Simulation summary

According to r2SCAN meta-GGA, an O atom (bonded to 4 In; 3.41 Å from the defect) at interstitial H (charge +1; as a hydroxyl; nearest metals In at 2.6 Å, Ga at 2.6 Å, Ga at 2.7 Å, In at 2.9 Å and In at 2.9 Å) in amorphous ternary oxide containing indium and gallium in a mole ratio of 3 to 1 (remark: such values missed their lab check; a learned potential made the glass) has a C_Q(¹⁷O) of -1.92 MHz and an asymmetry parameter η of the electric field gradient tensor of 0.20.

At the r2SCAN ΔSCF on r2SCAN+rVV10 geometries level, an N atom (bonded to 2 C and Si, and to Al of the surface; N-C 1.49 Å, N-Si 1.79 Å, N-surface Al 2.22 Å) of intact adsorbed SiMe2(NMe2)2 on a-Al₂O₃ with F coverage of 7.2 nm⁻² (coverage = 0.90/nm2) (remark: its lab check passed, but had no case like this; one small patch, and a learned potential made the glass; the surface is metastable, as it has a lower form) shows a N 1s binding energy (referenced to the vacuum level of the adsorbate-free surface, calibrated to one measured line) of 406.28 eV.

According to rev-vdW-DF2, atomic P on the stepped (211) facet of Rh (1.4 P/nm², most stable site) (remark: this method missed its lab check on pure metals) has an E_ads(P) vs. PH₃(g) − 3/2 H₂(g) (exothermic if < 0) of -2.96 eV.

At the HSE06 hybrid DFT level, near-interface N_O in an a-SiO₂/a-InGaZnO₄ stack (distance to interface 1 = 1.3 Å, in a-InGaZnO₄, nearest neighbors 1 × Ga, 2 × In) (remark: one site in one model; one charge is only metastable; the glass itself may hold the carrier; includes a wider rearrangement of the stack; not converged with the cell's size; an unsure charge correction; this method missed its lab check) shows a thermodynamic transition level ε(+4/+3) relative to the valence band maximum of amorphous InGaZnO₄ of 2.68 eV, a (+4/+3) charge transition level below the CBM of amorphous InGaZnO₄ of -0.06 eV, a thermodynamic transition level ε(+4/+3) relative to the valence band maximum of amorphous SiO₂ of 3.06 eV and a (+4/+3) charge transition level below the CBM of amorphous SiO₂ of 4.41 eV.